DFT results

Within rev-vdW-DF2, La2Rh (#164) is found to have an electronic DOS in a window of about ±0.2 eV centered on the Fermi energy of 1.151 states/eV per atom and an average vF of 3.399 10⁵ m/s.